Computed values

Q: What does rSCAN give for the (10-10) surface of 2H-SiC [P63mc] (5.4 Å film, hydrogen-capped)?
A: The ionization potential (IP) is 5.30 eV.

Task: estimate the GGA-PBEsol result for rhombohedral KRbSn2O3 [R-3m].
Answer: calculated largest energy gap near the Fermi level 1.012 eV and calculated E_LUMO − E_HOMO 1.012 eV

Q: What does PBE+D3 give for a 2D slab of tetragonal CuSnO2 [P4mm] (3 layers thick) (remark: doubtful)?
A: The vacuum work function is 4.80 eV.

Task: estimate the GGA-PBE result for the K_La defect (8-fold site) in hexagonal La5Pb3 [P63/mcm] (substituted fraction x = 1/20).
Answer: substitution energy E_sub 1.24 eV

Q: What does r2SCAN+D3(BJ) give for monoclinic Na2Be2O3(001) surface [P21/c] (d_slab = 7.4 Å)?
A: The calculated E_gap is 3.63 eV.

Task: estimate the DFT-LDA result for the neutral V_O defect in rutile IrO2 (supercell size: 24 atoms).
Answer: mean density of states in a window of roughly ±0.4 eV centred on EF 0.473 states/eV per atom

Task: estimate the DFT-LDA result for rhombohedral BiSb3Se6 [R3m].
Answer: formation enthalpy -0.25 eV atom⁻¹

Task: estimate the r2SCAN meta-GGA result for triclinic ordered Al0.375In0.375Ga0.25P0.75As0.25 [P1].
Answer: volume 22.9 Å3/atom

Q: What does HSE06+D3(BJ) give for AlN(10-10) surface (d_slab = 10.8 Å)?
A: The CBM depth below vacuum is 2.64 eV.
Experiment gives AlN (wurtzite, P63mc) an electron affinity of 1.9 eV (298 K).

Q: What does GGA-PBEsol give for trigonal Ta3Mo3Al2C4 [P3m1]?
A: The a is 3.054 Å and the unit cell dimension c is 18.79 Å.

Q: What does PBE+U give for the (0001) surface of ilmenite-type ZnTiO3 [R-3] (4.6 Å film)?
A: The CBM depth below vacuum is 2.46 eV.

Q: What does r2SCAN meta-GGA give for orthorhombic YSc3InN5(010) surface [Imm2] (d_slab = 9.2 Å)?
A: The ionization potential (IP) is 3.88 eV.

Q: What does r2SCAN meta-GGA give for the neutral Na_La defect in orthorhombic NaLaZr2O6 [Imm2] (40-atom supercell, elemental reference states)?
A: The formation energy is 8.70 eV.

Task: estimate the HSE06 hybrid DFT result for a 2D slab of CdCl2-type CoCl2 (2 layers thick).
Answer: maximum local spin moment 2.671 μ_B

Task: estimate the SevenNet-0+D3(BJ) (machine-learned potential) result for the neutral Sr_i defect in orthorhombic ordered Ba0.5Sr0.5HfO3 [Cmmm] (30-atom supercell, elemental reference states).
Answer: formation energy 5.78 eV

Q: What does HSE06@PBE give for cubic SrH2 [Fm-3m]?
A: The calculated E_gap is 1.82 eV.

Task: estimate the GGA-PBEsol result for tetragonal NbW2(001) surface [I4/mmm] (d_slab = 19.4 Å).
Answer: vacuum work function 4.17 eV

Task: estimate the WC result for C40 NbSi2 [P6422].
Answer: mean density of states in a window of roughly ±0.4 eV centred on EF 0.323 states/eV per atom

Q: What does GGA-PBE give for a (10-10) film of AuSn (about 12 Å thick)?
A: The calculated E_gap is 0.00 eV.

Task: estimate the PET-OMat-S (machine-learned potential) result for orthorhombic HfPtSi2 [Pmn21] (remark: without LO-TO splitting).
Answer: ω_max(Γ) 346 1/cm

Q: What does HSE06 hybrid DFT give for the neutral V_Ba defect in tetragonal Ba2AlTaO6 [P4/mmm] (supercell size: 40 atoms)?
A: The calculated E_LUMO − E_HOMO is 0.000 eV and the maximum local spin moment is 0.301 μ_B.

Q: What does r2SCAN meta-GGA give for a 2D slab of Pt3SSe5 (remark: doubtful)?
A: The ionization potential (IP) is 5.93 eV.

Q: What does GGA-PBEsol give for SnGeO4 [I-4m2] (remark: doubtful)?
A: The ε(0) is 13.8.

Q: What does GGA-PBEsol give for hexagonal ZrSiC2 [P63mc]?
A: The a is 3.353 Å and the unit cell dimension c is 10.83 Å.